Within r²SCAN+rVV10, Rb3K2AuBi2 [R-3m] is found to have an in-plane (ab) hole effective mass of 3.0 m_e and a hole effective mass along the c axis of 0.97 m_e.
Bi14Mo5O36 [No. 5] was studied in r2SCAN, where its hole mass along the b-axis equals 14 m_e, its hole effective mass along the c axis equals 16 m_e and its mh* normal to the bc plane equals 30 m_e.
Within r²SCAN+rVV10, C18H14F2N2Si [No. 2] is found to have a hole mass 17° off the ab-plane normal of 8.9 m_e, a hole effective mass mh* at 15° to the [110] axis of 19 m_e and a hole effective mass mh* at 20° to the [1−10] axis of 36 m_e.
Within r²SCAN+rVV10, CsNaZrSe3 [Cmcm] is found to have a hole effective mass along the c axis of 0.53 m_e, a hole mass along the b-axis of 1.2 m_e and an effective mass of holes in the a direction of 12 m_e.
Within r2SCAN, ZnAlON [No. 26] is found to have an effective mass of holes in the a direction of 0.39 m_e, a hole effective mass along the c axis of 3.3 m_e and a hole mass along the b-axis of 40 m_e.
Within r2SCAN, Rb6Si2O7 [No. 14] is found to have a mh at 6° to [001] of 3.5 m_e, a hole mass along the b-axis of 4.4 m_e and a mh at 6° to the (100) plane normal of 14 m_e.
CsTmSiS4 [No. 19] was studied in r²SCAN+rVV10, where its hole mass along the b-axis equals 1.1 m_e and its effective mass of holes in the a direction equals 2.6 m_e.
C8H8O4W [Aea2] was studied in r²SCAN+rVV10, where its effective mass of holes in the a direction equals 5.0 m_e, its hole mass along the b-axis equals 7.6 m_e and its hole effective mass along the c axis equals 40 m_e.
LaRhH4 [No. 71] was studied in r2SCAN, where its effective mass of holes in the a direction equals 0.21 m_e, its hole mass along the b-axis equals 2.7 m_e and its hole effective mass along the c axis equals 3.7 m_e.
FrCrMo2O8 [No. 164] was studied in r²SCAN+U, where its in-plane (ab) hole effective mass equals 3.2 m_e.
CsLa2AgSe4 [No. 63] was studied in r²SCAN+rVV10, where its effective mass of holes in the a direction equals 0.77 m_e, its hole effective mass along the c axis equals 2.2 m_e and its hole mass along the b-axis equals 3.7 m_e.
Ba3ScP3 [Pnma] was studied in r²SCAN+rVV10, where its hole mass along the b-axis equals 2.3 m_e, its hole effective mass along the c axis equals 3.0 m_e and its effective mass of holes in the a direction equals 3.2 m_e.
K3CuP2S7 [No. 14] was studied in r²SCAN+rVV10, where its hole mass along the b-axis equals 6.2 m_e and its hole eff. mass (9° from a) equals 24 m_e.
C15H11ClO4 [No. 4] was studied in r²SCAN+rVV10, where its hole mass along the b-axis equals 2.6 m_e.
Within r2SCAN, Ge2ON2 [No. 36] is found to have a hole mass along the b-axis of 2.1 m_e, a hole effective mass along the c axis of 4.5 m_e and an effective mass of holes in the a direction of 10 m_e.
Within r2SCAN, Ba2YbTaO6 [No. 87] is found to have an in-plane (ab) hole effective mass of 3.8 m_e and a hole effective mass along the c axis of 3.8 m_e.